Relaxed structures from a DFT study of the reaction SiH3N(CH3)2* → N(CH3)2* + SiH3* on Si-terminated C54-TiSi2(111) precovered with 10.3 Cl per nm²

They can include metastable forms and reference structures, such as a clean host or a free molecule. Learned potentials proposed many of the starting structures, and made any amorphous part.

A slab (Cl14Si48Ti24), relaxed in rev-vdW-DF2 with the first 30 atoms held:
86
Lattice="11.8869 0 0 -3.2621 11.4608 0 0 0 25" pbc="T T F"
Si 0.07 2.651 6
Si 6.014 2.651 6
Si 2.945 6.471 6
Si 8.889 6.471 6
Si -0.123 10.292 6
Si 5.82 10.292 6
Si 3.042 1.896 6.934
Si 8.986 1.896 6.934
Si -0.026 5.716 6.934
Si 5.917 5.716 6.934
Si 2.849 9.536 6.934
Si 8.792 9.536 6.934
Ti 5.072 0.384 7.256
Ti 11.016 0.384 7.256
Ti 2.004 4.204 7.256
Ti 7.947 4.204 7.256
Ti -1.065 8.024 7.256
Ti 4.879 8.024 7.256
Ti -0.968 3.448 8.19
Ti 4.975 3.448 8.19
Ti 1.907 7.269 8.19
Ti 7.85 7.269 8.19
Ti -1.162 11.089 8.19
Ti 4.782 11.089 8.19
Si 1.062 1.936 8.512
Si 7.005 1.936 8.512
Si 3.937 5.757 8.512
Si 9.88 5.757 8.512
Si 0.868 9.577 8.512
Si 6.812 9.577 8.512
Si 3.998 1.226 9.384
Si 0.915 5.038 9.429
Si 6.873 5.017 9.445
Si 3.839 8.845 9.425
Si 9.928 1.134 9.485
Si -2.112 8.836 9.465
Si 2.913 3.485 9.688
Si 8.841 3.468 9.664
Si 5.768 7.256 9.691
Si 2.674 11.084 9.669
Si -0.157 7.286 9.762
Si 8.724 11.077 9.779
Si 5.827 2.708 10.536
Si -0.027 2.633 10.569
Si 2.835 6.523 10.551
Si -0.221 10.3 10.585
Si 5.67 10.328 10.805
Si 8.884 6.466 10.869
Ti 7.698 8.744 10.938
Ti 7.8 1.191 11.04
Ti 2.05 1.252 11.015
Ti 1.858 8.822 10.979
Ti -0.954 4.93 11.111
Ti 4.887 5.014 11.117
Ti 4.857 0.41 11.866
Si 9.831 2.575 11.904
Ti 7.796 4.06 11.919
Ti 1.799 4.152 11.916
Ti 10.906 0.265 11.974
Ti 4.718 7.946 11.955
Ti -1.062 8.198 12.098
Si 3.908 2.758 12.158
Si 6.855 6.501 12.229
Si 1.02 6.677 12.189
Si 3.678 10.39 12.219
Si -1.276 10.808 12.578
Si 6.11 2.465 13.071
Si 3.251 6.086 13.08
Cl 8.417 9.495 13.064
Si 0.734 1.72 13.191
Cl -0.08 4.15 13.48
Cl -1.846 6.924 14.211
Cl 1.174 11.171 14.249
Si 8.006 6.195 14.291
Si 0.084 9.214 14.297
Cl 9.708 0.144 14.366
Cl 8.538 4.137 14.421
Cl 5.324 8.396 14.445
Si 4.646 10.423 14.364
Cl 3.562 5.356 15.043
Cl 1.382 1.768 15.182
Cl 5.959 2.4 15.192
Cl 1.528 8.13 15.384
Cl -1.238 9.739 15.851
Cl 7.449 6.614 16.229
Cl 3.952 10.739 16.266
